Computed values

| compound | system | theory | remark | result |
|---|---|---|---|---|
| OH-terminated α-cristobalite SiO2(101) with 4.9 single Si-OH groups per nm² | band of the symmetric Si-Cl stretch of Cl bonded to Si (one mode per cell) at the reacting site after the step O-H* + Si(nPr)Cl3 → O-SiCl3* + C3H8, 1.6 nm² cell | r2SCAN+rVV10 | such values missed their lab check in r2SCAN+rVV10; the product may have lower forms; less sure, as it couples to atoms that were held | harm. freq. 456 cm-1; ω_harm (D in place of H) 456 cm-1 |
| (0001) face of beta-Si3N4 carrying 6.0 NH2 sites and 6.0 NH sites per nm² | band of the rock of CH2 bonded to C and N (mixed with the rock of CH3 bonded to C; the lower in wavenumber of 2 such; one mode per cell) at the reacting site before the step N-Hf(NH2)(NEtMe)2* + NH3 → N-Hf(NH2)2(NEtMe)* + HNEtMe (earlier: Hf(NEtMe)4 binds at N-H and loses NEtMe as HNEtMe, then NH3 replaces the grafted group's NEtMe with NH2, releasing HNEtMe), 1.5 nm² cell | rev-vdW-DF2 | such values missed their lab check in r2SCAN+rVV10 | harm. freq. 784 cm-1 |
| hydroxylated monoclinic HfO2(-111) with terminal and bridging OH densities of 2.3 and 2.3 nm⁻² respectively | band of the bend of OH bonded to two Hf (mixed with the bend of CH bonded to two C and Hf; one mode per cell) at the reacting site after the step O-H* + HfCp2Cl2 → O-Hf(C5H5)2Cl* + HCl, 1.3 nm² cell | rev-vdW-DF2 | such values missed their lab check in r2SCAN+rVV10; the product may have lower forms | harm. freq. 972 cm-1 |